First-principles data

With rev-vdW-DF2, we obtain for an ordered monolayer of the phosphonic acid C10H6F17O3P (R-PO(OH)2 → RPO3H* + H*, R = 1H,1H,2H,2H-perfluorodecyl, H* on a surface anion) on bare tetragonal SrTiO3(001), TiO2-ended (molecules packed at 3.3 per nm², 1 to a cell) (remark: not checked against measurements) a per-molecule reaction energy ΔEr (from the uncoated surface and gaseous reactant, ΔEr < 0 favorable) of -3.68 eV and a ΔE_rxn per unit area (vs uncoated surface + gas, negative if exothermic) of -12.2 eV/nm².
With BEEF-vdW on rev-vdW-DF2 geometries, we obtain for an ordered monolayer of the phosphonic acid C7H9O3P (R-PO(OH)2 → RPO3H* + ½ H2, R = benzyl) on adsorbate-free Mo(110) surface (molecules packed at 4.09 per nm², 2 to a cell) (remark: not checked against measurements) a per-molecule reaction energy ΔEr (from the uncoated surface and gaseous reactant, ΔEr < 0 favorable) of -2.53 eV and a bare-surface work function Φ0 of 4.80 eV.
Calculations on an ordered monolayer of the phosphonic acid C11H26NO3P (R-PO(OH)2 → RPO3H* + ½ H2, R = 11-aminoundecyl) on adsorbate-free Al(111) surface (molecules packed at 3.63 per nm², 1 to a cell) with optB88-vdW on rev-vdW-DF2 geometries (remark: not checked against measurements; a thicker slab binds a little more weakly) yield a per-molecule reaction energy ΔEr (from the uncoated surface and gaseous reactant, ΔEr < 0 favorable) of -4.00 eV.
Calculations on an ordered monolayer of the sulfonic acid C4H10O3S (R-SO3H → RSO3* + H*, R = butyl, H* on a surface anion) on clean AlN(10-10) (molecules packed at 4.32 per nm², 2 to a cell) with rev-vdW-DF2 (remark: not checked against measurements) yield a per-molecule reaction energy ΔEr (from the uncoated surface and gaseous reactant, ΔEr < 0 favorable) of -4.59 eV and a ΔE_rxn per unit area (vs uncoated surface + gas, negative if exothermic) of -19.8 eV/nm².
With r²SCAN+rVV10 on rev-vdW-DF2 geometries, we obtain for an ordered monolayer of the carboxylic acid C13H26O2 (R-COOH → RCOO* + ½ H2, R = dodecyl) on bare CoSi2(111), ending in a Si-Co-Si trilayer (5.47 molecules per nm², 2 per cell) (remark: not checked against measurements; includes a rearrangement of the surface) a per-molecule reaction energy ΔEr (from the uncoated surface and gaseous reactant, ΔEr < 0 favorable) of -1.63 eV.
Calculations on an ordered monolayer of the thiol C10H5F17S (R-SH → RS* + ½ H2, R = 1H,1H,2H,2H-perfluorodecyl) on adsorbate-free Pd(111) surface (molecules packed at 2.54 per nm², 1 to a cell) with rev-vdW-DF2 (remark: not checked against measurements; r2SCAN+rVV10's magnetism here may be an artefact) yield a per-molecule reaction energy ΔEr (from the uncoated surface and gaseous reactant, ΔEr < 0 favorable) of -2.35 eV, a ΔE_rxn per unit area (vs uncoated surface + gas, negative if exothermic) of -6.0 eV/nm² and a bare-surface work function Φ0 of 5.57 eV.
With optB88-vdW on rev-vdW-DF2 geometries, we obtain for an ordered monolayer of the phosphonic acid C6H2F5O3P (R-PO(OH)2 → RPO3H* + ½ H2, R = pentafluorophenyl) on clean TiN(100) (molecules packed at 3.2 per nm², 2 to a cell) (remark: not checked against measurements) a per-molecule reaction energy ΔEr (from the uncoated surface and gaseous reactant, ΔEr < 0 favorable) of -3.83 eV.
Calculations on an ordered monolayer of the alcohol C4H10O (R-OH → RO* + ½ H2, R = butyl) on adsorbate-free Ir(111) surface (molecules packed at 4.49 per nm², 2 to a cell) with r²SCAN+rVV10 on rev-vdW-DF2 geometries (remark: not checked against measurements; a thicker slab probably binds a little more strongly) yield a per-molecule reaction energy ΔEr (from the uncoated surface and gaseous reactant, ΔEr < 0 favorable) of -0.36 eV.
With BEEF-vdW on rev-vdW-DF2 geometries, we obtain for an ordered monolayer of the amine C6H7N (R-NH2 → RNH2*, R = phenyl) on clean NiAl(110) (molecules packed at 3.46 per nm², 2 to a cell) (remark: not checked against measurements) a per-molecule reaction energy ΔEr (from the uncoated surface and gaseous reactant, ΔEr < 0 favorable) of -0.68 eV and a bare-surface work function Φ0 of 4.91 eV.
With rev-vdW-DF2, we obtain for an ordered monolayer of the carboxylic acid C5H10O2 (R-COOH → RCOO* + H*, R = butyl, H* on a surface anion) on bare hexagonal La2O3(0001) (molecules packed at 2.99 per nm², 2 to a cell) (remark: not checked against measurements; includes a rearrangement of the surface) a per-molecule reaction energy ΔEr (from the uncoated surface and gaseous reactant, ΔEr < 0 favorable) of -2.06 eV and a ΔE_rxn per unit area (vs uncoated surface + gas, negative if exothermic) of -6.2 eV/nm².
Calculations on an ordered monolayer of the phosphonic acid C10H6F17O3P (R-PO(OH)2 → RPO3H* + ½ H2, R = 1H,1H,2H,2H-perfluorodecyl) on clean θ-TaN(0001) slab terminated in Ta (molecules packed at 3.36 per nm², 1 to a cell) with r²SCAN+rVV10 on rev-vdW-DF2 geometries (remark: not checked against measurements; the uncoated surface has a lower, rebuilt form; a packing that reacted further is lower, so the layer may not last) yield a per-molecule reaction energy ΔEr (from the uncoated surface and gaseous reactant, ΔEr < 0 favorable) of -3.80 eV.
Calculations on an ordered monolayer of the sulfonic acid C10H5F17O3S (R-SO3H → RSO3* + ½ H2, R = 1H,1H,2H,2H-perfluorodecyl) on adsorbate-free Ru(0001) surface (molecules packed at 2.27 per nm², 1 to a cell) with optB88-vdW on rev-vdW-DF2 geometries (remark: not checked against measurements) yield a per-molecule reaction energy ΔEr (from the uncoated surface and gaseous reactant, ΔEr < 0 favorable) of -2.65 eV.
With rev-vdW-DF2, we obtain for an ordered monolayer of the phosphonic acid C12H24F3O3P (R-PO(OH)2 → RPO3H* + ½ H2, R = 12,12,12-trifluorododecyl) on adsorbate-free Rh(111) surface (molecules packed at 4.02 per nm², 1 to a cell) (remark: not checked against measurements) a per-molecule reaction energy ΔEr (from the uncoated surface and gaseous reactant, ΔEr < 0 favorable) of -2.44 eV, a ΔE_rxn per unit area (vs uncoated surface + gas, negative if exothermic) of -9.8 eV/nm² and a bare-surface work function Φ0 of 5.46 eV.
With rev-vdW-DF2, we obtain for an ordered monolayer of the aminosilane C16H34F3NSi (O-H* + R-SiMe2(NMe2) → O-SiMe2R* + HNMe2, R = 12,12,12-trifluorododecyl) on α-Al2O3(0001) hydroxylated to 15.3 bridge-bonded OH per nm² (molecules packed at 2.04 per nm², 2 to a cell) (remark: not checked against measurements) a per-molecule reaction energy ΔEr (from the uncoated surface and gaseous reactant, ΔEr < 0 favorable) of -1.12 eV and a ΔE_rxn per unit area (vs uncoated surface + gas, negative if exothermic) of -2.3 eV/nm².
With rev-vdW-DF2, we obtain for an ordered monolayer of the phosphonic acid C6H2F5O3P (R-PO(OH)2 → RPO3H* + ½ H2, R = pentafluorophenyl) on adsorbate-free Ta(110) surface (molecules packed at 3.72 per nm², 2 to a cell) (remark: not checked against measurements) a per-molecule reaction energy ΔEr (from the uncoated surface and gaseous reactant, ΔEr < 0 favorable) of -3.30 eV, a ΔE_rxn per unit area (vs uncoated surface + gas, negative if exothermic) of -12.3 eV/nm² and a bare-surface work function Φ0 of 4.98 eV.
With rev-vdW-DF2, we obtain for an ordered monolayer of the thiol C12H26S (R-SH → RS* + ½ H2, R = dodecyl) on bare WC(0001), ending in W (molecules packed at 3.9 per nm², 2 to a cell) (remark: not checked against measurements) a per-molecule reaction energy ΔEr (from the uncoated surface and gaseous reactant, ΔEr < 0 favorable) of -3.53 eV, a ΔE_rxn per unit area (vs uncoated surface + gas, negative if exothermic) of -13.8 eV/nm² and a bare-surface work function Φ0 of 5.13 eV.
Calculations on an ordered monolayer of the sulfonic acid C6H6O3S (R-SO3H → RSO3* + ½ H2, R = phenyl) on adsorbate-free Ag(111) surface (molecules packed at 4.63 per nm², 2 to a cell) with r²SCAN+rVV10 on rev-vdW-DF2 geometries (remark: not checked against measurements) yield a per-molecule reaction energy ΔEr (from the uncoated surface and gaseous reactant, ΔEr < 0 favorable) of -1.53 eV and a bare-surface work function Φ0 of 4.53 eV.
Calculations on an ordered monolayer of the carboxylic acid C13H26O2 (R-COOH → RCOO* + H*, R = dodecyl, H* on a surface anion) on bare GaN(10-10) (2.43 molecules per nm², 2 per cell) with rev-vdW-DF2 (remark: not checked against measurements) yield a per-molecule reaction energy ΔEr (from the uncoated surface and gaseous reactant, ΔEr < 0 favorable) of -4.24 eV and a ΔE_rxn per unit area (vs uncoated surface + gas, negative if exothermic) of -10.3 eV/nm².
With optB88-vdW on rev-vdW-DF2 geometries, we obtain for an ordered monolayer of the phosphonic acid C11H26NO3P (R-PO(OH)2 → RPO3H* + ½ H2, R = 11-aminoundecyl) on adsorbate-free Au(111) surface (molecules packed at 3.92 per nm², 2 to a cell) (remark: not checked against measurements; without the herringbone reconstruction) a per-molecule reaction energy ΔEr (from the uncoated surface and gaseous reactant, ΔEr < 0 favorable) of -1.84 eV.
Calculations on an ordered monolayer of the amine C6H7N (R-NH2 → RNH2*, R = phenyl) on adsorbate-free Ti(0001) surface (molecules packed at 3.37 per nm², 1 to a cell) with r²SCAN+rVV10 on rev-vdW-DF2 geometries (remark: not checked against measurements; r2SCAN+rVV10's magnetism here may be an artefact; a ring has leant over, and binds through its carbons; without spin, though the layer may be magnetic) yield a per-molecule reaction energy ΔEr (from the uncoated surface and gaseous reactant, ΔEr < 0 favorable) of -3.71 eV.
Calculations on an ordered monolayer of the thiol C12H23F3S (R-SH → RS* + H*, R = 12,12,12-trifluorododecyl, H* on a surface anion) on uncoated rutile-phase SnO2(110) (molecules packed at 4.66 per nm², 2 to a cell) with r²SCAN+rVV10 on rev-vdW-DF2 geometries (remark: not checked against measurements; sensitive to the slab's thickness) yield a per-molecule reaction energy ΔEr (from the uncoated surface and gaseous reactant, ΔEr < 0 favorable) of -2.29 eV.
Calculations on an ordered monolayer of the carboxylic acid C5H10O2 (R-COOH → RCOO* + ½ H2, R = butyl) on pristine tetragonal W2N (001), isostructural with β-Mo2N (molecules packed at 5.46 per nm², 1 to a cell) with rev-vdW-DF2 (remark: not checked against measurements; the uncoated surface has a lower, rebuilt form) yield a per-molecule reaction energy ΔEr (from the uncoated surface and gaseous reactant, ΔEr < 0 favorable) of -3.11 eV and a ΔE_rxn per unit area (vs uncoated surface + gas, negative if exothermic) of -17.0 eV/nm².
Calculations on an ordered monolayer of the phosphonic acid C18H39O3P (R-PO(OH)2 → RPO3H* + H*, R = octadecyl, H* on a surface anion) on clean RuO2(110) (molecules packed at 2.55 per nm², 1 to a cell) with r²SCAN+rVV10 on rev-vdW-DF2 geometries (remark: not checked against measurements; r2SCAN+rVV10's magnetism here may be an artefact; without spin, though the layer may be magnetic) yield a per-molecule reaction energy ΔEr (from the uncoated surface and gaseous reactant, ΔEr < 0 favorable) of -5.24 eV.
With optB88-vdW on rev-vdW-DF2 geometries, we obtain for an ordered monolayer of the thiol C8H18S (R-SH → RS* + H*, R = octyl, H* on a surface anion) on clean β-Ga2O3 (010) surface (molecules packed at 2.91 per nm², 2 to a cell) (remark: not checked against measurements; the uncoated surface has a lower, rebuilt form) a per-molecule reaction energy ΔEr (from the uncoated surface and gaseous reactant, ΔEr < 0 favorable) of -3.11 eV.
With optB88-vdW on rev-vdW-DF2 geometries, we obtain for an ordered monolayer of the phosphonic acid C6H7O3P (R-PO(OH)2 → RPO3H* + H*, R = phenyl, H* on a surface anion) on clean MgO(100) (molecules packed at 3.25 per nm², 2 to a cell) (remark: not checked against measurements) a per-molecule reaction energy ΔEr (from the uncoated surface and gaseous reactant, ΔEr < 0 favorable) of -2.79 eV.
Calculations on an ordered monolayer of the phosphonic acid C12H24F3O3P (R-PO(OH)2 → RPO3H* + H*, R = 12,12,12-trifluorododecyl, H* on a surface anion) on bare rutile TiO2(110) (2.61 molecules per nm², 1 per cell) with optB88-vdW on rev-vdW-DF2 geometries (remark: not checked against measurements; sensitive to the slab's thickness) yield a per-molecule reaction energy ΔEr (from the uncoated surface and gaseous reactant, ΔEr < 0 favorable) of -4.13 eV.
Calculations on an ordered monolayer of the amine C18H39N (R-NH2 → RNH2*, R = octadecyl) on clean RuAl(110) (molecules packed at 3.19 per nm², 2 to a cell) with optB88-vdW on rev-vdW-DF2 geometries (remark: not checked against measurements; r2SCAN+rVV10's magnetism here may be an artefact) yield a per-molecule reaction energy ΔEr (from the uncoated surface and gaseous reactant, ΔEr < 0 favorable) of -3.20 eV.
With rev-vdW-DF2, we obtain for an ordered monolayer of the silanetriol C11H27NO3Si (O-H* + R-Si(OH)3 → O-Si(OH)2R* + H2O, R = 11-aminoundecyl) on 4H-SiC(0001), with one OH on each top Si atom (molecules packed at 4.88 per nm², 2 to a cell) (remark: not checked against measurements; on the hexagonally stacked one of this polytype's two terraces; the silanes aren't cross-linked) a per-molecule reaction energy ΔEr (from the uncoated surface and gaseous reactant, ΔEr < 0 favorable) of -0.81 eV and a ΔE_rxn per unit area (vs uncoated surface + gas, negative if exothermic) of -4.0 eV/nm².
Calculations on an ordered monolayer of the phosphonic acid C11H26NO3P (R-PO(OH)2 → RPO3H* + H*, R = 11-aminoundecyl, H* on a surface anion) on adsorbate-free wurtzite-structure ZnO(10-10) (molecules packed at 3.98 per nm², 2 to a cell) with r²SCAN+rVV10 on rev-vdW-DF2 geometries (remark: not checked against measurements; a proton has passed between the heads, so the equation gives their average form) yield a per-molecule reaction energy ΔEr (from the uncoated surface and gaseous reactant, ΔEr < 0 favorable) of -4.06 eV.